Calculated properties

Task: estimate the MACE-MPA-0 (machine-learned potential) result for Cd at the Al position in In3AlP4 [P-42m, no. 111] (under -2.4% of biaxial strain in the (001) plane, 1 in 4).
Answer: substitution energy 1.15 eV

Q: What does r²SCAN give for Ag at the Cd position in CdZnS2 [P-4m2, no. 115] (1 in 8)?
A: The substitution energy is 2.16 eV.

Q: What does RPBE give for Pb substituting for In in CuPt-ordered InGaAs2 [R3m] (1 in 7) (remark: doubtful: it includes the strain energy of another functional's geometry)?
A: The substitution energy is 1.09 eV.

Task: estimate the PBEsol result for Sb at the Te position in In2CTe [R3m, no. 160] (1 in 7).
Answer: substitution energy 0.85 eV

Q: What does PBEsol give for Si substituting for As in RbKAs2F12 [P-1] (1 in 4)?
A: The substitution energy is -2.19 eV.

Q: What does PBE give for Ga at the Pt position in NiAs-type PtSn (1 in 16)?
A: The substitution energy is 1.30 eV.

Q: What does MACE-MPA-0 (machine-learned potential) give for Pb at the In position in LaPd2In [P6_3/mmc, no. 194] (1 in 8)?
A: The substitution energy is 0.44 eV.

Q: What does PBEsol give for N substituting for O (next to 1 Al and 1 Ta) in Pb2AlTaO6 [P4/mmm] (1 in 18) (remark: doubtful: it includes the strain energy of another functional's geometry)?
A: The substitution energy is 4.66 eV.

Task: estimate the PET-OMat-S (machine-learned potential) result for Zn substituting for Pt in L12 PtAu3 [Pm-3m] (1 in 8).
Answer: substitution energy -0.60 eV

Task: estimate the PBEsol result for In at the Ga position (site 2 of 5) in Ga5AlN6 [Cm, no. 8] (1 in 20) (remark: doubtful: it includes the strain energy of another functional's geometry).
Answer: substitution energy 1.64 eV

Task: estimate the PET-MAD-S 1.6 (machine-learned potential) result for Ga at the Sn position in SnSiGe2 [P-4m2, no. 115] (1 in 8).
Answer: substitution energy -0.43 eV

Q: What does PET-OMat-S (machine-learned potential) give for Ni at the Mn position in manganese aluminium boride MAB phase (1 in 10)?
A: The substitution energy is 0.88 eV.

Q: What does r²SCAN give for C at the N position in MgGeN2 (magnesium germanium nitride) [R-3m, no. 166] (1 in 14)?
A: The substitution energy is 3.79 eV.

Q: What does PBEsol give for Ge at the P position in zinc-blende aluminum monophosphide (1 in 16) (remark: doubtful)?
A: The substitution energy is 2.38 eV.

Q: What does r²SCAN give for O at the N position (site 3 of 4) in Ge2SiN4 [P2_1/m, no. 11] (1 in 16) (remark: doubtful: it includes the strain energy of another functional's geometry)?
A: The substitution energy is 0.14 eV.

Task: estimate the PBE result for Cd at the In position (site 1 of 2) in InGa2N3 [P3m1, no. 156] (1 in 6) (remark: doubtful: it includes the strain energy of another functional's geometry).
Answer: substitution energy 1.82 eV